First-principles data

Q: What does DFT-r2SCAN give for WNbRu4Co2 [Pmm2]?
A: The density of states within about 0.2 eV of the Fermi level is 0.880 states/eV per atom.

Q: What does DFT-PBEsol give for TaRh3B [Pm-3m, cubic]?
A: The volume is 13.3 Å³ per atom.

Q: What does LDA+SOC give for CeCo2Al3 [P6/mmm, hexagonal]?
A: The net moment is 0.01 μB per atom.

Task: estimate the TASK result for CrPt2Cd [P4/mmm, tetragonal].
Answer: net moment 0.00 μB per atom

Q: What does HSE06+BSE give for CsKCa2P2 [P4mm]?
A: The median energy of the optical transitions is 3.802 eV.

Q: What does DFT-r2SCAN give for Ge3Si3N8 [P-6]?
A: The bulk modulus is 222 GPa.

Q: What does DFT-r2SCAN give for ZrRu7 [Fm-3m, cubic]?
A: The density of states within about 0.2 eV of the Fermi level is 0.971 states/eV per atom, the shear modulus (Hill average) is 142.0 GPa, the Young's modulus (Hill average) is 365.4 GPa, the elastic constant C11 is 405.2 GPa, the elastic constant C12 is 225.9 GPa and the elastic constant C44 is 193.2 GPa.

Task: estimate the DFT-PBEsol result for MgIr2Ga2 [P4/mbm, tetragonal].
Answer: density of states within about 0.2 eV of the Fermi level 0.249 states/eV per atom

Q: What does r2SCAN+D3(BJ) give for Sn4GeS4Se6 [P3m1] (+3.6% uniaxial strain along [0001])?
A: The energy relative to the unstrained cell is 2.057 meV/atom and the uniaxial stress, positive in tension is 0.783 GPa.

Q: What does DFT-HSE06 give for TiNiGe half-Heusler ([111] axis strained uniaxially by +1.6%)?
A: The volume is 14.8 Å³ per atom.

Q: What does SevenNet-l3i5 (machine-learned potential) give for Ni2In-type strontium hydride?
A: The energy of formation is -0.48 eV per atom.
Experiment gives SrH2 (Pnma) a formation enthalpy of -180.1 kJ/mol.

Task: estimate the r2SCAN+SOC result for Ga4AlBP4Sb2 [Cm, monoclinic] (in the unit cell of Ga4AlBAs4Sb2).
Answer: calculated smallest direct gap 0.753 eV

Q: What does rMS-RPBEl give for Rh5Fe [P4/mmm, tetragonal] (at 5 GPa) (remark: not the ground state)?
A: The net moment is 0.45 μB per atom.

Task: estimate the DFT-HSE06 result for TiVO4 [I-4m2, tetragonal].
Answer: largest spin moment on one atom 1.098 μB

Q: What does PET-OMat-S (machine-learned potential) give for Ti4Co5Al [P4/mmm, tetragonal]?
A: The shear modulus (Hill average) is 69.83 GPa, the Young's modulus (Hill average) is 182.2 GPa, the elastic constant C11 is 232.3 GPa, the elastic constant C12 is 115.6 GPa, the elastic constant C13 is 115.2 GPa and the elastic constant C33 is 240.9 GPa.

Task: estimate the DFT-r2SCAN result for In2AlPAs2 [Pm] (+2% uniaxial strain along [001]).
Answer: mean electron mass 0.07 electron masses

Task: estimate the r2SCAN+D3(BJ) result for AlAsSe [P21/m, monoclinic].
Answer: volume 26.4 Å³ per atom

Q: What does DFT (LDA) give for V3Cr3Ge2 [R32, rhombohedral]?
A: The calculated band gap is 0.00 eV.

Task: estimate the DFT (LDA) result for Ti2NbHfSi4 [Pmmm, orthorhombic] (in the unit cell of Ti2NbVSi4).
Answer: density of states within about 0.2 eV of the Fermi level 0.491 states/eV per atom

Task: estimate the DFT-HSE06 result for MgHg2Hf3Ti3Ag3 [Cmm2, orthorhombic].
Answer: calculated band gap 0.00 eV

Q: What does BLYP give for CdNiOS [P4/nmm, tetragonal]?
A: The energy of formation is -0.53 eV per atom.

Task: estimate the CHGNet 0.3.0 (machine-learned potential) result for Pb4S3Te [C2/m].
Answer: volume 29.2 Å³ per atom

Task: estimate the PBEsol+D3(BJ) result for Al2SSe2 [Cc] (remark: doubtful: it includes the strain energy of another functional's geometry).
Answer: energy of formation -0.86 eV per atom

Task: estimate the AM05+U+SOC result for LiIrSi2O6 [R3].
Answer: calculated band gap 2.43 eV

Q: What does DFT-PBEsol give for Pu3Ga [P4mm]?
A: The elastic Debye temperature is 171.3 K.

Q: What does DFT-PBEsol give for Ga4AlAs2Sb3 [Imm2, orthorhombic] (remark: doubtful: the gap is so narrow that the bands may be crossed or inverted)?
A: The calculated band gap is 0.05 eV.

Task: estimate the DFT-r2SCAN result for La2Pd3Au4 [Fmmm] (-3% biaxial strain in the (100) plane).
Answer: lattice constant a 5.638 Å, lattice constant b 9.121 Å, lattice constant c 13.56 Å, density 13.19 g/cm³, mean distance to the nearest neighbour 2.781 Å and shortest distance from La to its first shell of neighbours 3.065 Å

Q: What does BEEF-vdW give for U3O8 [P-31m] (remark: doubtful: it includes the strain energy of another functional's geometry)?
A: The energy relative to the Cmmm structure is 263.8 meV/atom.

Task: estimate the DFT-r2SCAN result for Fr4CuBr3 [Cmmm, orthorhombic].
Answer: calculated smallest direct gap 2.589 eV

Task: estimate the DFT-PBEsol result for Y2NOCl [P3m1, trigonal].
Answer: volume 17.2 Å³ per atom

Task: estimate the OFR2 result for Co2Cu4AgAl [Pmm2, orthorhombic].
Answer: density of states within about 0.2 eV of the Fermi level 0.647 states/eV per atom, spin polarisation near the Fermi level -48.04 % and largest spin moment on one atom 1.470 μB

Q: What does RPA@r2SCAN give for CrFCl2 [Immm, orthorhombic] (remark: doubtful: it includes the strain energy of another functional's geometry)?
A: The energy of formation is -1.87 eV per atom.